r2SCAN+U+rVV10 gives monoclinic RbKMnBr4 [No. 11] a net magnetic moment μ of 0.0 μB/atom.

r²SCAN predicts that rhombohedral BaSr2Np3N8 [No. 160] has a net magnetic moment μ of 0.1 μB/atom.

r²SCAN gives tetragonal HfSnMoO6 [No. 102] a net magnetic moment μ of 0.0 μB/atom.

r2SCAN+rVV10 gives rhombohedral Rb3PbPu3S8 [No. 166] a net magnetic moment μ of 0.9 μB/atom.

r2SCAN+rVV10 gives monoclinic InVTe3 [No. 11] a net magnetic moment μ of 0.0 μB/atom.

r²SCAN gives cubic RbLi4Cu3F12 [No. 204] a net magnetic moment μ of 0.1 μB/atom.

r²SCAN predicts that Pa2Np2S7 [Cm] has a net magnetic moment μ of 0.0 μB/atom.

r²SCAN gives orthorhombic Mn2Rh [No. 63] a net magnetic moment μ of 0.0 μB/atom.